Simulation summary

PET-OMat-S (machine-learned potential) gives GeO8SiZr2 [R3m, rhombohedral] (3 GPa) a volume of 24 Å³ per atom.

MACE-MPA-0 (machine-learned potential) gives Al7Co4CuRh2 [Amm2, orthorhombic] a volume of 12 Å³ per atom.